Calculated properties

[DFT-r2SCAN] SrPd(PO₄)₂ (space group C2/c, #15): NN P–O separation = 1.51 angstrom, NN Pd–O separation = 1.96 angstrom, NN Sr–O separation = 2.59 angstrom
[DFT-r2SCAN] HfNb₂Al (space group P4/mmm, #123): NN Hf–Al separation = 2.83 angstrom, first-neighbor distance r(Nb–Nb) = 2.83 angstrom
[DFT-r2SCAN] LaGa(PO₄)₂ (space group P3̄, #147): NN P–O separation = 1.53 angstrom, NN Ga–O separation = 1.94 angstrom, NN La–O separation = 2.67 angstrom
[r2SCAN+rVV10] Zn₂(O₂)F₄ (space group C2/m, #12): first-neighbor distance r(O–O) = 1.20 angstrom, NN Zn–F separation = 2.04 angstrom
[r2SCAN+rVV10] gadolinium(III) iodide (space group R3̄, #148): NN Gd–I separation = 3.05 angstrom
[r2SCAN+rVV10] AgGe₃Te₄ (space group Pm, #6): NN Ge–Te separation = 2.78 angstrom, NN Ag–Te separation = 2.91 angstrom
[DFT-r2SCAN] La₂TiIr₃P₄ (space group P4̄m2, #115): NN Ir–P separation = 2.36 angstrom, NN Ti–P separation = 2.51 angstrom, NN La–P separation = 3.12 angstrom
[DFT-r2SCAN] CrNiIr (space group P2₁/m, #11): NN Cr–Ir separation = 2.53 angstrom, NN Ni–Ir separation = 2.54 angstrom